Calculated properties

When an O atom (bonded to 2 Ga and 1 Zn; to 2 Ga without the defect; 2.87 Å from the defect) at an O vacancy with one H 4.8 Å away (charge -1; as H on metal; the missing O was bonded to 1 In and 2 Zn; the metals nearest to the vacant site are In at 1.4 Å, Zn at 2.0 Å, Zn at 2.5 Å, Zn at 3.1 Å and Zn at 3.3 Å) in amorphous 1:1:2 indium-gallium-zinc oxide is calculated with LAK on r2SCAN geometries (remark: such values missed their lab check; a learned potential made the glass; metals trap two of the electrons, and in HSE06 such forms are almost never as stable as charge +1), the ¹⁷O C_Q is 4.76 MHz. When the reaction Ru(acac)2(CO)2* → Ru(acac)(CO)2* + acac* on Ru(0001) precovered with 5.7 CO per nm² (1.59 nm² cell, acac: acetylacetonate) is calculated with optB88-vdW//rev-vdW-DF2 (remark: the same calculation in rev-vdW-DF2 missed its lab check on clean surfaces' barriers; a lower path may have been missed; any barrier to entering the layer is left out; DFT didn't follow the whole path), the transition-state level on the energy profile, with the gas-phase reactant as zero is -1.75 eV. We ran RPBE on titanium aluminide (TiAl) [#123] (L10 structure, in shear on (001) along [110], other stresses relaxed) (remark: the same calculation in r2SCAN missed its lab check; in r2SCAN an instability sets in before the peak) and found that its ideal shear strength (first maximum of the true stress) is 15.3 GPa. When the band of the bend of OH bonded to Hf and Si (mixed with the Si-O stretch of OH bonded to Si; bend of OH bonded to Si; the higher in wavenumber of 2 such; 2 modes per cell) at the reacting site before the step Hf-O-H* + InMe3 → Hf-O-InMe2* + CH4 (earlier: HfCl4 binds at O-H and loses Cl as HCl, then H2O replaces the grafted group's Cl with OH, releasing HCl (three times)) on α-cristobalite SiO2(101) with 4.9 single silanols per nm² (1.6 nm² cell) is calculated with r2SCAN+rVV10, the share of the assigned vibration in the band is 36 %. When a single Ir adatom on the Ag(100) surface is calculated with transition-state theory on PBEsol with r2SCAN+rVV10's prefactor (remark: the same calculation in r2SCAN+rVV10 missed its lab check on barriers; functionals disagree on its spin), the adatom hop rate per path along the easy diffusion direction at 25 °C is 8.3e-11 s⁻¹, the adatom hop rate per path along the easy diffusion direction at 100 °C is 2.9e-06 s⁻¹, the adatom hop rate per path along the easy diffusion direction at 250 °C is 0.44 s⁻¹ and the adatom hop rate per path along the easy diffusion direction at 400 °C is 330 s⁻¹. We ran harmonic transition-state theory on optB88-vdW//rev-vdW-DF2 on Si₃H₈* splitting into SiH₃SiH₂* and SiH₃* on the (112) facet of tetragonal MoSi₂, Si-terminated, with 8.1 Cl per nm² preadsorbed (1.24 nm² cell) (remark: the same calculation in rev-vdW-DF2 missed its lab check on clean surfaces' barriers; the surface itself rearranges; the layer has a lower arrangement that the search missed; the layer rearranges into a higher form than its reference, and a lower one may exist; may include a further rebuilding of the surface; DFT didn't follow the whole path) and found that its log10 of the forward rate constant in s⁻¹ at 200 °C is -21.3, its log10 of the forward rate constant in s⁻¹ at 300 °C is -15.6 and its log10 of the forward rate constant in s⁻¹ at 400 °C is -11.5. We ran binary-encounter-Bethe (BEB) theory on G0W0 levels//ωB97X-D3(BJ) on gaseous Ti(OtBu) (name: (tert-butoxo)titanium) (remark: not checked against measurements; a ground state's spin is unsure) and found that its σ_ion (total, electron impact, 50 eV) is 17.8 Å², its σ_ion (total, electron impact, 70 eV) is 18.6 Å², its σ_ion (total, electron impact, 100 eV) is 18.0 Å², its σ_ion (total, electron impact, 200 eV) is 14.2 Å², its σ_ion (total, electron impact, 500 eV) is 8.39 Å² and its σ_ion (total, electron impact, 1000 eV) is 5.10 Å². We ran r2SCAN ΔSCF on r2SCAN+rVV10 geometries on a surface Si atom (bonded to Cl, Si and 2 Ge, and to N of the adsorbate; 1.7 Å below the adsorbate-free surface's top heavy atom) beside intact adsorbed Hf(NMe2)4 on Si₀.₅Ge₀.₅(100)-(2×1) with the dangling bond of every dimer atom saturated by one Cl (coverage 0.82 per nm²) (remark: its lab check passed, but had no case like this; one random arrangement of the alloy; at best metastable, as a reacted form is lower; less sure, as electrons probably drifted into a level that the hole pulls down) and found that its Si 2p3/2 binding energy (referenced to the vacuum level of the adsorbate-free surface, calibrated to one measured line) is 106.50 eV, its Si 2p3/2 BE shift from the substrate signal is 1.19 eV and its final-state component of the Si 2p3/2 CLS (referenced to the substrate line) is 0.15 eV. We ran HSE06 + one-dimensional multiphonon theory on a chromium atom occupying a lanthanum lattice site in hexagonal lanthanum oxide [#164] (net spin 1 μB at charge +4 and 0 μB at charge +3) (remark: an unsure charge correction; the host also self-traps holes; the repulsion is overstated; such values missed their lab check badly, and real capture can be far faster) and found that its direct multiphonon hole capture cross-section at 300 K, charge state +3 is 7.5e-22 cm², its direct multiphonon hole capture cross-section at 150 K, charge state +3 is 2.5e-24 cm², its direct multiphonon hole capture cross-section at 450 K, charge state +3 is 9.9e-21 cm², its direct multiphonon hole capture coefficient at 300 K for the defect in charge state +3 is 5.8e-15 cm³/s and its thermal activation energy of σp near 300 K, hole capture by the defect in charge state +3 is 0.18 eV. We ran DFT-HSE06 on a lanthanum atom occupying a zirconium lattice site complexed with a carbon atom occupying an oxygen lattice site in monoclinic zirconia [#14] (in its lowest form at each charge) (remark: the supercell may bias an open shell's anisotropy; it may have changed its form; not checked against measurements) and found that its Fermi level above EV at which the stable charge state changes between 0 and -1, with -2% biaxial strain in the (001) plane is 3.522 eV. We ran DFT-r2SCAN on an O atom (bonded to 3 Ga; 2.83 Å from the defect) at interstitial H (charge -1; as H on metal; nearest metals Ga at 1.5 Å, Ga at 3.0 Å, Ga at 3.0 Å, Ga at 3.2 Å and Ga at 3.3 Å) in amorphous oxide of In and Ga in the atomic ratio 1:5 (remark: such values missed their lab check; a learned potential made the glass; usually not the lowest form at this charge) and found that its ¹⁷O C_Q is 3.39 MHz and its η (EFG) is 0.56. We ran r2SCAN+rVV10//rev-vdW-DF2 on Co(tmeda)Cl2 adsorbed on Co/Si-terminated CoSi2(110) (tmeda: tetramethylethylenediamine) (remark: the same calculation in rev-vdW-DF2 missed its lab check; some starts fell apart, so it may be short-lived) and found that its surface binding energy of the adsorbate, Eb (negative if bound) is -1.88 eV and its formation energy relative to Co(s), CH₄(g), NH₃(g), HCl(g) and H₂(g) is 3.12 eV. When the bond-breaking step RhF₆* → RhF₅* + F* on zinc-precovered rhodium (111), 15.9 Zn nm⁻² (1.01 nm² cell) is calculated with harmonic transition-state theory on rev-vdW-DF2 (remark: this method missed its lab check on clean surfaces' barriers; may be too fast, as any rise to the separated fragments isn't counted; further bonds break past the saddle), the log10 of the fraction of gas-phase collisions with the surface that lead to reaction at 300 °C is 0.0. When P on S's site in free-standing monolayer WS2 (2H) under 2% biaxial tension is calculated with rev-vdW-DF2 (remark: not checked against measurements), the formation energy when neutral (from black P and α-S) is 1.88 eV. When Ga-doped polar orthorhombic Hf₀.₅Zr₀.₅O₂ (Pca2₁) with Ga on 12.5% of cation sites and charge-compensating vacancies on 3.12% of O sites (clamped to the polar phase's (111) plane at -2% biaxial strain, in its own lowest orientation, one quasi-random Hf14Zr14Ga4O62 cell) is calculated with r2SCAN+rVV10 (remark: the best-oriented polar phase is strongly distorted), the ECN(O) is 3.2 and the average bond length of O is 2.092 Å. When a bilayer of GaSe-type Ga2SSe (S-Ga-Ga-Se from the bottom) on GaSe sliding from AbbA BccB to AbbA CaaC stacking (sites lettered from the bottom, anions in capitals, strained to a common lattice) is calculated with optB86b-vdW (remark: not checked against measurements; sensitive to the choice of valence shells), the interlayer binding energy (in AbbA BccB stacking) is 18.78 meV/Å², the sliding barrier (out of AbbA BccB stacking) is 16.23 meV per unit cell, the sliding barrier per area (out of AbbA BccB stacking) is 1.349 meV/Å², the sliding barrier (out of AbbA CaaC stacking) is 13.57 meV per unit cell and the peak interlayer shear stress (out of AbbA BccB stacking) is 310 MPa. We ran RPBE ΔSCF on r2SCAN+rVV10 geometries on a C atom (bonded to H, 2 C and Ru; one of 6 alike) of intact adsorbed (benzene)(1,3-cyclohexadiene)ruthenium on Mo(110) with one threefold-site O atom per two top-layer Mo atoms (2×1 periodicity) (coverage 0.89 per nm²) (remark: not checked against measurements; partly dissociated, with a bond stretched by over 18%; at best metastable, as a reacted form is lower) and found that its core-level C 1s binding-energy shift (relative to C bonded to H, 2 C and Ru in gaseous Ru(C6H6)(chd), a weighted mean over 10 such atoms, after adding the adsorbate-free surface's work function) is -0.49 eV. We ran ωB97M-V//r2SCAN+rVV10 on the reaction Mg(C5H5)2(g) + NH2* → NH(MgC5H5)* + C5H6(g) (exchange with a surface group; the two bonds swap partners) at a surface Al atom on otherwise clean AlN(10-10) (a neighbouring N bears H, 1.23 nm² cell) (remark: not checked against measurements; a higher saddle may lie on the way; a lower path may exist; crowded by its periodic images) and found that its transition-state energy relative to the separated reactants is -0.43 eV and its reverse barrier height with respect to the products in their adsorbed state is 0.25 eV. When an added Si atom (bonded to 3 N at 1.76 to 1.79 Å and 1 Si at 2.40 Å; 6.6 Å into the amorphous Si3N4 from the interface) at interstitial Si (charge 0; 6.6 Å into the amorphous Si3N4 from the interface) in a stack of layer of SiO₂ on top of Si₃N₄ is calculated with HSE06 ΔSCF (remark: atoms' shifts narrowly missed their lab check; one small model of the interface; includes a wider rearrangement of the stack; a bond of the stack has broken; the frozen core made Si's shifts 12% too large in test molecules), the Si 2p chemical shift from the average binding energy in the bulk-like region of the amorphous Si₃N₄ in the absence of the defect is -1.42 eV. We ran CCSD(T)//ωB97X-D3(BJ) on the gas-phase dissociative ionization e⁻ + RhCp(NH3) → RhCp⁺ + NH3 + 2 e⁻ (remark: not checked against measurements) and found that its thermochemical threshold Eth(0 K) is 7.61 eV. When an In atom (bonded to 5 O at 2.12 to 2.25 Å) in amorphous In-Ga-Zn oxide (In:Ga:Zn = 2:1:2) (defect-free, quenched sample 5) is calculated with LAK on r2SCAN geometries (remark: such values missed their lab check, which had only other elements; a learned potential made the glass), the QCC C_Q for In-115 is -137 MHz. When an O atom (bonded to 1 Ga and 3 Zn at 1.85 to 2.12 Å) in amorphous oxide of Ga and Zn in the atomic ratio 1:1 (defect-free, quenched sample 7) is calculated with LAK on r2SCAN geometries (remark: such values missed their lab check; a learned potential made the glass), the ¹⁷O C_Q is 2.91 MHz. We ran optB86b-vdW on a parallel bilayer of MgCl2 on PtSe2 in AbC CaB stacking (sites lettered from the bottom, anions in capitals, strained to a common lattice) (remark: not checked against measurements) and found that its dipole potential step (upper vacuum relative to lower vacuum) is 115.0 mV. We ran r2SCAN+rVV10 on the band of the antisymmetric Si-C stretch of C bonded to four Si (mixed with the rock of SiH3 bonded to C; the higher in wavenumber of 2 such; 2 modes per cell) at the reacting site after the step Si2H6(g) → SiH3* + SiH3* (at the two atoms of one dimer (bare Si and bare C)) on (2×1) Si(001) with H termination everywhere else (2.4 nm² cell) (remark: the product may have lower forms) and found that its intensity-weighted centroid of the harmonic frequencies is 717 cm⁻¹ and its harmonic frequency with H replaced by D is 655 cm⁻¹.